| crystal | space group | case | method | remark | result |
|---|---|---|---|---|---|
| VMo$_2$CrO$_6$ | R3 | - | DFT (PBEsol) | - | formation energy per atom -1.91 eV per atom |
| Rb$_2$Na$_2$MgZn$_3$As$_4$ | Fmm2 | under 4.5 GPa | hybrid DFT (HSE06) | - | lowest zone-centre optic mode frequency (negative when imaginary) 81.70 cm^-1 |
| Pt$_5$Cu | Cmmm | - | MACE-MPA-0 (machine-learned potential) | - | lowest zone-centre optic mode frequency (negative when imaginary) 86.51 cm^-1 |
| Y$_2$MnZnC | P4/mmm | - | GAM | doubtful | volume 19.8 A^3/atom |
| GeSi$_5$ | I$\bar{4}$m2 | - | DFT (PBEsol) | - | lowest zone-centre optic mode frequency (negative when imaginary) 107.9 cm^-1; directionally averaged lattice thermal conductivity κ$_L$ at 300 K 53.79 W/m-K; lattice thermal conductivity κ$_⊥$ (normal to c) at 300 K 57.93 W/m-K; isotopically pure lattice thermal conductivity κ$_{pure}$ at 300 K, averaged over x, y and z 58.78 W/m-K |
| K$_2$AuCoO$_4$ | Pm | - | DFT (r2SCAN) | - | volume 18.3 A^3/atom |
| Sr$_2$SeH$_2$ | I4/mmm | - | AM05 | - | volume 19.9 A^3/atom |
| WMoN | P4/nmm | - | optB86b-vdW | - | volume 11.9 A^3/atom |